Simulation summary

Formula	Space group	System	Functional	γ_surf [J/m^2]
rhombohedral RbHg3Cd3GeAs3S12	No. 146	(02-21)-oriented surface	r2SCAN	0.4